Computed values

[DFT-HSE06] oxygen interstitial near the interface between orthorhombic Hf0.5Zr0.5O2(100) and amorphous SiO2, 0.4 Å into the orthorhombic Hf0.5Zr0.5O2 from interface 2, bonded to 1 Hf + 1 Si + 1 Zr at charge +2, bonded to 1 Hf + 1 Si + 1 Zr at charge -2 (remark: one site in one model; its rebonding leaves an atom further out short of a bond; the defect moves or rebonds away from this site; its depth differs with its charge; this method missed its lab check; includes rebonding): mass-weighted displacement ΔQ between charge states +2 and +1 = 8.8 amu^½ Å
[r2SCAN+rVV10] SiO2 (amorphous, surface OH: 4.1 nm⁻²), band of the bend of OH bonded to Si (mixed with the motion of the slab's own bonds; the lower in wavenumber of 2 such; one mode per cell) at the reacting site before the step O-H* + SiMe3Cl → O-SiMe2Cl* + CH4, A_cell = 1.5 nm² (remark: not checked against measurements; one small patch, and a learned potential made the glass; less sure, as it couples to atoms that were held): out-of-plane IR intensity per cell = 20 km/mol
[r2SCAN+rVV10 on rev-vdW-DF2 geometries] 4H-SiC(0001):OH, with a 1:1 ratio of OH to top-layer Si atoms, ordered monolayer of the silanetriol C2H8O3Si (O-H* + R-Si(OH)3 → O-Si(OH)2R* + H2O, R = ethyl), surface density 4.07 molecules per nm², 1 in each cell (remark: not checked against measurements; on the hexagonally stacked one of this polytype's two terraces; the silanes aren't cross-linked): average reaction energy per adsorbate (uncoated surface and gas as reference, negative = favourable) = -0.55 eV
[DFT-HSE06] rutile stannic oxide (space group P4_2/mnm), Os on the Sn site, charge +1, spin 3/2, about D2h symmetry, nucleus: Sn with 6 O at 2.05 to 2.12 Å, 3.72 Å from the atom with the most spin, mean of 4 alike: integrated spin magnetization in the atom's Voronoi volume = 0.003 electrons, PAW-sphere s spin population of the atom = 0.001 electrons, p-orbital spin population in the atom's PAW sphere = 0.001 electrons, d-orbital spin population in the atom's PAW sphere = 0.002 electrons, Nf↑ − Nf↓ in the atom's PAW sphere = 0.001 electrons
[r2SCAN+rVV10] amorphous InGaZnO4 with 6.9 OH per nm², reaction O-H* + O-SiH2I* → (O)2SiH2* + HI (later ligand exchange; following O-H* + SiH2I2 → O-SiH2I* + HI; the grafted Si is bonded to one O of the surface), 1.16 nm² cell (remark: not checked against measurements; one patch of a glass that a learned potential made): energy of reaction to the separated products = 0.35 eV, ΔE_rxn (adsorbed products, before desorption) = -0.06 eV, energy needed to release the adsorbed product into the gas phase = 0.41 eV
[r2SCAN+rVV10] ScF3(100) at its sixfold site, reaction Sc* + 3 F* + 2 HNMe2(g) → Sc vacancy + ScF(NMe2)2(g) + 2 HF(g) at a top Sc atom (originally bonded to 6 F), 1.62 nm² cell (remark: this method missed its lab check on which materials etch; includes a rearrangement of the surface; the vacancy's form may be peculiar to r2SCAN+rVV10): ΔE_rxn per atom removed (overall reaction) = 7.18 eV
[HSE06 on r2SCAN geometries] amorphous In-Zn mixed oxide with a molar In-to-Zn ratio of 1:5, Zn atom (bonded to 4 O; 2.67 Å from the defect) at an O vacancy holding one H (charge +1; as H on metal; the missing O was bonded to 4 Zn; nearest metals Zn at 1.9 Å, Zn at 2.0 Å, Zn at 2.2 Å, Zn at 2.3 Å and Zn at 2.7 Å) (remark: such values missed their lab check; a learned potential made the glass): ⁶⁷Zn quadrupolar coupling constant C_Q = 11.0 MHz
[r2SCAN ΔSCF on r2SCAN+rVV10 geometries] Si0.5Ge0.5(100)-p(2×2) (clean, asymmetric-dimer model), F atom (bonded to C; one of 6 alike) of intact adsorbed hexafluorobutadiene, surface coverage 0.82 nm⁻² (remark: its lab check passed, but had no case like this; one random arrangement of the alloy): F 1s core-level binding energy (CLBE, from the surface's pre-adsorption vacuum level, aligned to one measured peak) = 691.28 eV